orthorhombic AlOCl (aluminum oxychloride) (space group Pmmn) / r2SCAN+rVV10 / 3p-projected electron count per Al site in the occupied bands 0.7 / occupied Al 3p band center relative to the valence band maximum -3.58 eV / 2p-projected electron count per O site in the occupied bands 5.2 / occupied O 2p band center relative to the valence band maximum -3.18 eV / 3p-projected electron count per Cl site in the occupied bands 5.4 / occupied Cl 3p band center relative to the valence band maximum -1.55 eV